## RuSbAs in Pmn21
HSE06 hybrid DFT results
lowest optical phonon at the zone centre (negative if imaginary): 100.8 cm⁻¹

## L12 trinickel aluminide, under biaxial strain of +2.4% in the (110) plane
HISS results
lowest optical phonon at the zone centre (negative if imaginary): 205.0 cm⁻¹

## GaSiSb in P-3m1
SevenNet-l3i5 (machine-learned potential) results
lowest optical phonon at the zone centre (negative if imaginary): 39.54 cm⁻¹

## rhombohedral TlAsF<sub>6</sub> (thallium hexafluoroarsenate) in R-3, #148, under biaxial strain of +1.5% in the (11-20) plane
DFT (PBEsol) results
lowest optical phonon at the zone centre (negative if imaginary): 27.51 cm⁻¹
mean electronic relative permittivity: 2.395
long-wavelength refractive index (mean over directions): 1.548

## AgInSnS4 in I-4
DFT (PBEsol) results
lowest optical phonon at the zone centre (negative if imaginary): 52.18 cm⁻¹

## MgYScPt2 in I-4m2, +0.5% biaxial strain in the (001) plane
DFT (PBEsol) results
lowest optical phonon at the zone centre (negative if imaginary): 66.76 cm⁻¹

## orthorhombic Ga<sub>5</sub>P<sub>3</sub>Sb<sub>2</sub> in Imm2, #44
r2SCAN meta-GGA results
lowest optical phonon at the zone centre (negative if imaginary): 54.27 cm⁻¹
mean lattice thermal conductivity at 300 K: 20.08 W/(m K)
mean lattice thermal conductivity at 300 K with a single isotope of each element: 20.66 W/(m K)

## tetragonal AlInNa<sub>2</sub>Se<sub>4</sub> in I-4, #82
WC results
remark: doubtful: it relaxed to a cell whose proportions differ from the given one's by over 8%
lowest optical phonon at the zone centre (negative if imaginary): 52.34 cm⁻¹

## orthorhombic Al<sub>3</sub>As<sub>3</sub>InP in Pmm2, #25, [010] axis strained uniaxially by -3%
DFT (PBEsol) results
lowest optical phonon at the zone centre (negative if imaginary): 53.39 cm⁻¹

## monoclinic Pb<sub>5</sub>SrTe<sub>6</sub> in C2/m, #12
DFT (PBEsol) results
lowest optical phonon at the zone centre (negative if imaginary): 34.56 cm⁻¹

## hexagonal Hf<sub>3</sub>Te<sub>8</sub>W in P-6m2, #187
rVV10 results
lowest optical phonon at the zone centre (negative if imaginary): 10.94 cm⁻¹

## cubic O<sub>3</sub>RaTi in Pm-3m, #221
DFT (PBEsol) results
lowest optical phonon at the zone centre (negative if imaginary): -266.7 cm⁻¹
mean electronic relative permittivity: 6.937
long-wavelength refractive index (mean over directions): 2.634
birefringence (extraordinary less ordinary index): 0.000

## rhombohedral Ge<sub>2</sub>NiPtSi<sub>2</sub> in R-3m, #166, [0001] axis strained uniaxially by +2.4%
DFT (PBEsol) results
lowest optical phonon at the zone centre (negative if imaginary): 56.89 cm⁻¹

## hexagonal MoPd<sub>5</sub> in P-62m, #189
DFT (PBEsol) results
lowest optical phonon at the zone centre (negative if imaginary): 111.5 cm⁻¹
resistivity from phonons at 300 K (in the basal plane): 45.17 μΩ cm
resistivity from phonons at 300 K (along c): 46.62 μΩ cm
electron-phonon coupling constant λ: 0.391
electrons' mean free path at 300 K: 3.034 nm

## tetragonal Ir<sub>2</sub>MoV in P4/mmm, #123
DFT (PBEsol) results
lowest optical phonon at the zone centre (negative if imaginary): 93.93 cm⁻¹
resistivity from phonons at 300 K (in the basal plane): 14.32 μΩ cm
resistivity from phonons at 300 K (along c): 20.13 μΩ cm
electron-phonon coupling constant λ: 0.768
electrons' mean free path at 300 K: 4.878 nm

## tetragonal GeSi<sub>3</sub>TaW in P4mm, #99, under biaxial strain of +0.8% in the (100) plane
DFT (PBEsol) results
lowest optical phonon at the zone centre (negative if imaginary): 134.0 cm⁻¹

## rhombohedral GeI<sub>6</sub>Na<sub>2</sub>Sr in R3, #146
DFT (PBEsol) results
lowest optical phonon at the zone centre (negative if imaginary): 32.60 cm⁻¹
mean electronic relative permittivity: 4.565
long-wavelength refractive index (mean over directions): 2.137
birefringence (extraordinary less ordinary index): 0.027

## tetragonal AlMgNi<sub>2</sub> in P4/mmm, #123
DFT-LDA results
lowest optical phonon at the zone centre (negative if imaginary): 106.0 cm⁻¹

## Ni3Sn in P63/mmc
BEEF-vdW results
lowest optical phonon at the zone centre (negative if imaginary): 94.07 cm⁻¹

## Zn2As2O7 in C2/m, at 15 GPa
DFT (PBEsol) results
lowest optical phonon at the zone centre (negative if imaginary): -136.1 cm⁻¹

## TaSb2N3 in P4/mmm
MACE-MPA-0 (machine-learned potential) results
lowest optical phonon at the zone centre (negative if imaginary): -269.2 cm⁻¹

## tetragonal AgBaGa<sub>3</sub> in I4mm, #107, under biaxial strain of +0.8% in the (001) plane
MACE-MPA-0 (machine-learned potential) results
lowest optical phonon at the zone centre (negative if imaginary): 58.43 cm⁻¹

## trigonal Nb<sub>2</sub>Te<sub>6</sub>Zr in P-31m, #162, in the ZrTi<sub>2</sub>Te<sub>6</sub> lattice
r2SCAN+rVV10 results
lowest optical phonon at the zone centre (negative if imaginary): 69.37 cm⁻¹

## Cd3BeSeTe3 in R3m
PET-OMAD-S (machine-learned potential) results
lowest optical phonon at the zone centre (negative if imaginary): 24.09 cm⁻¹

## rhombohedral HgMg<sub>2</sub>Te<sub>5</sub>Zn<sub>2</sub> in R3m, #160, P = 2 GPa
PET-OMAD-S (machine-learned potential) results
lowest optical phonon at the zone centre (negative if imaginary): 10.40 cm⁻¹

## rhombohedral Al<sub>3</sub>As<sub>5</sub>BGa in R3m, #160, under biaxial strain of -0.75% in the (0001) plane
DFT (PBEsol) results
lowest optical phonon at the zone centre (negative if imaginary): 47.16 cm⁻¹

## tetragonal Cu<sub>2</sub>O<sub>2</sub>Sr in I4<sub>1</sub>/amd, #141, [110] axis strained uniaxially by +0.8%
DFT (PBEsol) results
lowest optical phonon at the zone centre (negative if imaginary): 51.43 cm⁻¹
mean electronic relative permittivity: 6.262
long-wavelength refractive index (mean over directions): 2.502

## spinel MgO<sub>4</sub>V<sub>2</sub> in Fd-3m, #227, +1.6% [001] uniaxial strain, lateral dimensions fixed
DFT (PBEsol) results
remark: not the ground state
lowest optical phonon at the zone centre (negative if imaginary): -78.57 cm⁻¹

## Ti3Cu in Pm-3n
DFT-LDA results
lowest optical phonon at the zone centre (negative if imaginary): 129.2 cm⁻¹

## TiO2(B) in C2/m
DFT (PBEsol) results
lowest optical phonon at the zone centre (negative if imaginary): 120.0 cm⁻¹
mean lattice thermal conductivity at 300 K: 7.784 W/(m K)
mean lattice thermal conductivity at 300 K with a single isotope of each element: 7.801 W/(m K)
measured: TiO2 (rutile, P42/mnm): thermal conductivity 8 W/(m K) (single crystal, mean of a and c axis directions)

## Sr4SbBiO in I4mm
DFT (PBEsol) results
lowest optical phonon at the zone centre (negative if imaginary): 57.48 cm⁻¹

## cubic MgSiF<sub>6</sub> (magnesium fluorosilicate) in Fm-3m, #225
DFT (PBEsol) results
lowest optical phonon at the zone centre (negative if imaginary): -47.47 cm⁻¹
mean electronic relative permittivity: 1.855
long-wavelength refractive index (mean over directions): 1.362
birefringence (extraordinary less ordinary index): 0.000